{"compound": "YNi2Ge2", "space_group": "I4/mmm", "system": "(110) top surface, current along [1-11], single crystal with fully diffuse surfaces", "method": "r²SCAN + a Boltzmann size-effect model", "remark": "not checked against measurements; its bulk resistivity comes from a calculation that missed its lab check", "film resistivity ρ at t = 5 nm, T = 295 K [μΩ·cm]": 26.8, "film resistivity ρ at t = 10 nm, T = 295 K [μΩ·cm]": 22.8, "film resistivity ρ at t = 20 nm, T = 295 K [μΩ·cm]": 20.7}
{"compound": "Al2Y", "space_group": "Fd-3m", "system": "(001) top surface, current along [110], single crystal with fully diffuse surfaces", "method": "r²SCAN + a Boltzmann size-effect model", "remark": "not checked against measurements; its bulk resistivity comes from a calculation that missed its lab check", "film resistivity ρ at t = 5 nm, T = 295 K [μΩ·cm]": 45.3, "film resistivity ρ at t = 10 nm, T = 295 K [μΩ·cm]": 37.2, "film resistivity ρ at t = 20 nm, T = 295 K [μΩ·cm]": 32.6}
{"compound": "intermetallic PdBi", "space_group": "#194", "system": "monocrystalline with (10-10) top facet, current flow along [-12-10], zero surface specularity", "method": "r²SCAN + a Boltzmann size-effect model", "remark": "not checked against measurements; its bulk resistivity comes from a calculation that missed its lab check", "film resistivity ρ at t = 5 nm, T = 295 K [μΩ·cm]": 17.8, "film resistivity ρ at t = 10 nm, T = 295 K [μΩ·cm]": 14.5, "film resistivity ρ at t = 20 nm, T = 295 K [μΩ·cm]": 12.6}
{"compound": "LiIrGa2", "space_group": "Fm-3m", "system": "(111) top surface, current in that plane and perpendicular to [10-1], single crystal with fully diffuse surfaces", "method": "r²SCAN + a Boltzmann size-effect model", "remark": "not checked against measurements; its bulk resistivity comes from a calculation that missed its lab check", "film resistivity ρ at t = 5 nm, T = 295 K [μΩ·cm]": 25.5, "film resistivity ρ at t = 10 nm, T = 295 K [μΩ·cm]": 21.4, "film resistivity ρ at t = 20 nm, T = 295 K [μΩ·cm]": 19.3}
{"compound": "MnP-type palladium monosilicide", "system": "monocrystalline with (110) top facet, current flow along [001], zero surface specularity", "method": "r²SCAN + a Boltzmann size-effect model", "remark": "not checked against measurements; its bulk resistivity comes from a calculation that missed its lab check", "film resistivity ρ at t = 5 nm, T = 295 K [μΩ·cm]": 27.1, "film resistivity ρ at t = 10 nm, T = 295 K [μΩ·cm]": 22.3, "film resistivity ρ at t = 20 nm, T = 295 K [μΩ·cm]": 19.5}
{"compound": "magnesium palladium phosphide (MgPd5P)", "space_group": "#123", "system": "single-crystalline, (001) top surface, in-plane current with I ⟂ [100], specularity parameter p = 0 at all surfaces", "method": "r²SCAN + a Boltzmann size-effect model", "remark": "not checked against measurements; its bulk resistivity comes from a calculation that missed its lab check", "film resistivity ρ at t = 5 nm, T = 295 K [μΩ·cm]": 23.8, "film resistivity ρ at t = 10 nm, T = 295 K [μΩ·cm]": 18.8, "film resistivity ρ at t = 20 nm, T = 295 K [μΩ·cm]": 15.8}
{"compound": "intermetallic AuGa2", "space_group": "#225", "system": "single-crystalline, (110) top surface, in-plane current with I ⟂ [1-10], specularity parameter p = 0 at all surfaces", "method": "r²SCAN + a Boltzmann size-effect model", "remark": "not checked against measurements; its bulk resistivity comes from a calculation that missed its lab check", "film resistivity ρ at t = 5 nm, T = 295 K [μΩ·cm]": 18.6, "film resistivity ρ at t = 10 nm, T = 295 K [μΩ·cm]": 14.7, "film resistivity ρ at t = 20 nm, T = 295 K [μΩ·cm]": 12.5}
{"compound": "AlB2-type tantalum diboride", "system": "single-crystalline, (10-11) top surface, in-plane current with I ⟂ [-12-10], specularity parameter p = 0 at all surfaces", "method": "r²SCAN + a Boltzmann size-effect model", "remark": "not checked against measurements; its bulk resistivity comes from a calculation that missed its lab check", "film resistivity ρ at t = 5 nm, T = 295 K [μΩ·cm]": 16.7, "film resistivity ρ at t = 10 nm, T = 295 K [μΩ·cm]": 14.0, "film resistivity ρ at t = 20 nm, T = 295 K [μΩ·cm]": 12.6}
{"compound": "Pt2CuIn", "space_group": "P4/mmm", "system": "averaged over orientations, single crystal with fully diffuse surfaces", "method": "r²SCAN+SOC + a Boltzmann size-effect model", "remark": "not checked against measurements; its bulk resistivity comes from a calculation that missed its lab check", "film resistivity ρ at t = 5 nm, T = 295 K [μΩ·cm]": 24.0, "film resistivity ρ at t = 10 nm, T = 295 K [μΩ·cm]": 16.8, "film resistivity ρ at t = 20 nm, T = 295 K [μΩ·cm]": 12.9, "film resistivity ρ at t = 50 nm, T = 295 K [μΩ·cm]": 10.3}
{"compound": "intermetallic LiAg2Al", "space_group": "#225", "system": "single-crystalline, (001) top surface, in-plane current with I ⟂ [110], specularity parameter p = 0 at all surfaces", "method": "r²SCAN + a Boltzmann size-effect model", "remark": "not checked against measurements; its bulk resistivity comes from a calculation that missed its lab check", "film resistivity ρ at t = 5 nm, T = 295 K [μΩ·cm]": 12.9, "film resistivity ρ at t = 10 nm, T = 295 K [μΩ·cm]": 9.13, "film resistivity ρ at t = 20 nm, T = 295 K [μΩ·cm]": 6.98}
{"compound": "L12 LaSn3", "space_group": "Pm-3m", "system": "(001) top surface, current along [100], single crystal with fully diffuse surfaces", "method": "r²SCAN + a Boltzmann size-effect model", "remark": "not checked against measurements; its bulk resistivity comes from a calculation that missed its lab check; the lattice has imaginary phonons at 295 K in one or more functionals", "film resistivity ρ at t = 5 nm, T = 295 K [μΩ·cm]": 37.0, "film resistivity ρ at t = 10 nm, T = 295 K [μΩ·cm]": 31.7, "film resistivity ρ at t = 20 nm, T = 295 K [μΩ·cm]": 29.1}
{"compound": "intermetallic Li2IrIn", "space_group": "#216", "system": "single-crystalline, (110) top surface, in-plane current with I ⟂ [1-10], specularity parameter p = 0 at all surfaces", "method": "r²SCAN + a Boltzmann size-effect model", "remark": "not checked against measurements; its bulk resistivity comes from a calculation that missed its lab check", "film resistivity ρ at t = 5 nm, T = 295 K [μΩ·cm]": 18.6, "film resistivity ρ at t = 10 nm, T = 295 K [μΩ·cm]": 13.6, "film resistivity ρ at t = 20 nm, T = 295 K [μΩ·cm]": 10.7}
{"compound": "nickel zinc antimonide (NiZnSb)", "space_group": "#216", "system": "monocrystalline with (001) top facet, current flow along [110], zero surface specularity", "method": "r²SCAN + a Boltzmann size-effect model", "remark": "not checked against measurements; its bulk resistivity comes from a calculation that missed its lab check", "film resistivity ρ at t = 5 nm, T = 295 K [μΩ·cm]": 16.3, "film resistivity ρ at t = 10 nm, T = 295 K [μΩ·cm]": 12.3, "film resistivity ρ at t = 20 nm, T = 295 K [μΩ·cm]": 10.0}
{"compound": "intermetallic LuRu", "space_group": "#221", "system": "monocrystalline with (001) top facet, current flow along [100], zero surface specularity", "method": "r²SCAN + a Boltzmann size-effect model", "remark": "not checked against measurements; its bulk resistivity comes from a calculation that missed its lab check", "film resistivity ρ at t = 5 nm, T = 295 K [μΩ·cm]": 11.4, "film resistivity ρ at t = 10 nm, T = 295 K [μΩ·cm]": 9.24, "film resistivity ρ at t = 20 nm, T = 295 K [μΩ·cm]": 8.08}
{"compound": "intermetallic Zr4Al3", "space_group": "#191", "system": "monocrystalline with (10-11) top facet, current flow along [-12-10], zero surface specularity", "method": "r²SCAN + a Boltzmann size-effect model", "remark": "not checked against measurements; its bulk resistivity comes from a calculation that missed its lab check", "film resistivity ρ at t = 5 nm, T = 295 K [μΩ·cm]": 51.6, "film resistivity ρ at t = 10 nm, T = 295 K [μΩ·cm]": 40.6, "film resistivity ρ at t = 20 nm, T = 295 K [μΩ·cm]": 34.9}
{"compound": "ε1-Cu3Ge", "space_group": "Pmmn", "system": "(100) top surface, current in that plane and perpendicular to [001], single crystal with fully diffuse surfaces, with the a axis shorter than b", "method": "r²SCAN + a Boltzmann size-effect model", "remark": "not checked against measurements; its bulk resistivity comes from a calculation that missed its lab check", "film resistivity ρ at t = 5 nm, T = 295 K [μΩ·cm]": 15.0, "film resistivity ρ at t = 10 nm, T = 295 K [μΩ·cm]": 11.6, "film resistivity ρ at t = 20 nm, T = 295 K [μΩ·cm]": 9.61}
{"compound": "L21 AlNbRu2", "system": "single-crystalline, (111) top surface, in-plane current with I ⟂ [10-1], specularity parameter p = 0 at all surfaces", "method": "r²SCAN + a Boltzmann size-effect model", "remark": "not checked against measurements; its bulk resistivity comes from a calculation that missed its lab check; it has a gap in HSE06, so may be no metal", "film resistivity ρ at t = 5 nm, T = 295 K [μΩ·cm]": 279, "film resistivity ρ at t = 10 nm, T = 295 K [μΩ·cm]": 175, "film resistivity ρ at t = 20 nm, T = 295 K [μΩ·cm]": 117}
{"compound": "ditantalum silicide", "space_group": "#140", "system": "single-crystalline, (101) top surface, in-plane current with I ⟂ [11-1], specularity parameter p = 0 at all surfaces", "method": "r²SCAN + a Boltzmann size-effect model", "remark": "not checked against measurements; its bulk resistivity comes from a calculation that missed its lab check", "film resistivity ρ at t = 5 nm, T = 295 K [μΩ·cm]": 57.9, "film resistivity ρ at t = 10 nm, T = 295 K [μΩ·cm]": 49.3, "film resistivity ρ at t = 20 nm, T = 295 K [μΩ·cm]": 44.7}
{"compound": "hexagonal close-packed rhenium", "system": "no grain boundaries, completely diffuse surface scattering, orientation average", "method": "r²SCAN+SOC + a Boltzmann size-effect model", "remark": "the lattice has imaginary phonons at 295 K in one or more functionals", "film resistivity ρ at t = 5 nm, T = 295 K [μΩ·cm]": 24.0, "film resistivity ρ at t = 10 nm, T = 295 K [μΩ·cm]": 19.9, "film resistivity ρ at t = 20 nm, T = 295 K [μΩ·cm]": 17.8, "film resistivity ρ at t = 50 nm, T = 295 K [μΩ·cm]": 16.6}
{"compound": "L10 GaTi", "system": "monocrystalline with (001) top facet, current flow along [100], zero surface specularity", "method": "r²SCAN + a Boltzmann size-effect model", "remark": "not checked against measurements; its bulk resistivity comes from a calculation that missed its lab check", "film resistivity ρ at t = 5 nm, T = 295 K [μΩ·cm]": 16.7, "film resistivity ρ at t = 10 nm, T = 295 K [μΩ·cm]": 14.3, "film resistivity ρ at t = 20 nm, T = 295 K [μΩ·cm]": 13.1}
{"compound": "L21 AlTiCu2", "system": "no grain boundaries, completely diffuse surface scattering, orientation average", "method": "r²SCAN + a Boltzmann size-effect model", "remark": "not checked against measurements; its bulk resistivity comes from a calculation that missed its lab check", "film resistivity ρ at t = 5 nm, T = 295 K [μΩ·cm]": 26.7, "film resistivity ρ at t = 10 nm, T = 295 K [μΩ·cm]": 21.0, "film resistivity ρ at t = 20 nm, T = 295 K [μΩ·cm]": 18.1, "film resistivity ρ at t = 50 nm, T = 295 K [μΩ·cm]": 16.4}
{"compound": "cubic zirconium nitride", "system": "no grain boundaries, completely diffuse surface scattering, orientation average", "method": "RPBE + a Boltzmann size-effect model", "remark": "not checked against measurements; its bulk resistivity comes from a calculation that missed its lab check; the phonons aren't converged", "film resistivity ρ at t = 5 nm, T = 295 K [μΩ·cm]": 20.5, "film resistivity ρ at t = 10 nm, T = 295 K [μΩ·cm]": 17.0, "film resistivity ρ at t = 20 nm, T = 295 K [μΩ·cm]": 15.4, "film resistivity ρ at t = 50 nm, T = 295 K [μΩ·cm]": 14.4}
{"compound": "intermetallic Pd2In3", "space_group": "#164", "system": "single-crystalline, (10-11) top surface, in-plane current with I ⟂ [-12-10], specularity parameter p = 0 at all surfaces", "method": "r²SCAN + a Boltzmann size-effect model", "remark": "not checked against measurements; its bulk resistivity comes from a calculation that missed its lab check", "film resistivity ρ at t = 5 nm, T = 295 K [μΩ·cm]": 30.9, "film resistivity ρ at t = 10 nm, T = 295 K [μΩ·cm]": 21.2, "film resistivity ρ at t = 20 nm, T = 295 K [μΩ·cm]": 15.7}
{"compound": "gallium", "space_group": "#63", "system": "single-crystalline, (010) top surface, in-plane current with I ⟂ [100], specularity parameter p = 0 at all surfaces", "method": "r²SCAN + a Boltzmann size-effect model", "remark": "the lattice has imaginary phonons at 295 K in one or more functionals", "film resistivity ρ at t = 5 nm, T = 295 K [μΩ·cm]": 14.6, "film resistivity ρ at t = 10 nm, T = 295 K [μΩ·cm]": 11.2, "film resistivity ρ at t = 20 nm, T = 295 K [μΩ·cm]": 9.36}
{"compound": "C54 titanium disilicide", "space_group": "#70", "system": "(010) top surface, in-plane current perpendicular to [100], single crystal, fully diffuse surfaces, axes chosen so that a < b < c", "method": "r²SCAN + a Boltzmann size-effect model", "remark": "not checked against measurements; its bulk resistivity comes from a calculation that missed its lab check", "film resistivity ρ at t = 5 nm, T = 295 K [μΩ·cm]": 18.8, "film resistivity ρ at t = 10 nm, T = 295 K [μΩ·cm]": 15.5, "film resistivity ρ at t = 20 nm, T = 295 K [μΩ·cm]": 13.6}
{"compound": "CaF2-type Ga2Pt", "system": "no grain boundaries, completely diffuse surface scattering, orientation average", "method": "PBEsol + a Boltzmann size-effect model", "remark": "not checked against measurements; its bulk resistivity comes from a calculation that missed its lab check", "film resistivity ρ at t = 5 nm, T = 295 K [μΩ·cm]": 18.7, "film resistivity ρ at t = 10 nm, T = 295 K [μΩ·cm]": 14.8, "film resistivity ρ at t = 20 nm, T = 295 K [μΩ·cm]": 12.8, "film resistivity ρ at t = 50 nm, T = 295 K [μΩ·cm]": 11.6}
{"compound": "L12 Ir3Sc", "system": "no grain boundaries, completely diffuse surface scattering, orientation average", "method": "PBEsol + a Boltzmann size-effect model", "remark": "not checked against measurements; its bulk resistivity comes from a calculation that missed its lab check", "film resistivity ρ at t = 5 nm, T = 295 K [μΩ·cm]": 24.9, "film resistivity ρ at t = 10 nm, T = 295 K [μΩ·cm]": 21.5, "film resistivity ρ at t = 20 nm, T = 295 K [μΩ·cm]": 19.9, "film resistivity ρ at t = 50 nm, T = 295 K [μΩ·cm]": 19.0}
{"compound": "HfCo2Si2", "space_group": "I4/mmm", "system": "averaged over orientations, single crystal with fully diffuse surfaces", "method": "RPBE + a Boltzmann size-effect model", "remark": "not checked against measurements; its bulk resistivity comes from a calculation that missed its lab check", "film resistivity ρ at t = 5 nm, T = 295 K [μΩ·cm]": 31.2, "film resistivity ρ at t = 10 nm, T = 295 K [μΩ·cm]": 24.1, "film resistivity ρ at t = 20 nm, T = 295 K [μΩ·cm]": 20.2, "film resistivity ρ at t = 50 nm, T = 295 K [μΩ·cm]": 18.0}
{"compound": "ruthenium antimonide (RuSb)", "space_group": "#62", "system": "monocrystalline with (111) top facet, current flow along [1-10], zero surface specularity", "method": "r²SCAN + a Boltzmann size-effect model", "remark": "not checked against measurements; its bulk resistivity comes from a calculation that missed its lab check", "film resistivity ρ at t = 5 nm, T = 295 K [μΩ·cm]": 95.9, "film resistivity ρ at t = 10 nm, T = 295 K [μΩ·cm]": 86.5, "film resistivity ρ at t = 20 nm, T = 295 K [μΩ·cm]": 82.2}
{"compound": "Pd2Be", "space_group": "I4/mmm", "system": "(111) top surface, current along [1-10], single crystal with fully diffuse surfaces", "method": "r²SCAN + a Boltzmann size-effect model", "remark": "not checked against measurements; its bulk resistivity comes from a calculation that missed its lab check", "film resistivity ρ at t = 5 nm, T = 295 K [μΩ·cm]": 11.5, "film resistivity ρ at t = 10 nm, T = 295 K [μΩ·cm]": 7.84, "film resistivity ρ at t = 20 nm, T = 295 K [μΩ·cm]": 5.65}
{"compound": "L12 ZrRh3", "space_group": "Pm-3m", "system": "averaged over orientations, single crystal with fully diffuse surfaces", "method": "PBEsol + a Boltzmann size-effect model", "remark": "not checked against measurements; its bulk resistivity comes from a calculation that missed its lab check", "film resistivity ρ at t = 5 nm, T = 295 K [μΩ·cm]": 18.7, "film resistivity ρ at t = 10 nm, T = 295 K [μΩ·cm]": 15.0, "film resistivity ρ at t = 20 nm, T = 295 K [μΩ·cm]": 13.1, "film resistivity ρ at t = 50 nm, T = 295 K [μΩ·cm]": 12.0}
{"compound": "dizirconium silicide", "space_group": "#140", "system": "single-crystalline, (110) top surface, in-plane current with I ⟂ [001], specularity parameter p = 0 at all surfaces", "method": "r²SCAN + a Boltzmann size-effect model", "remark": "not checked against measurements; its bulk resistivity comes from a calculation that missed its lab check", "film resistivity ρ at t = 5 nm, T = 295 K [μΩ·cm]": 55.6, "film resistivity ρ at t = 10 nm, T = 295 K [μΩ·cm]": 44.0, "film resistivity ρ at t = 20 nm, T = 295 K [μΩ·cm]": 37.7}